With r2SCAN, we obtain for BiCa₂IrO₆ (space group R3̄, #148) a density ρ of 7.09 g/cm3, a formation energy with respect to competing phases of 100 meV per atom and an energy of cohesion of 4.95 eV atom⁻¹.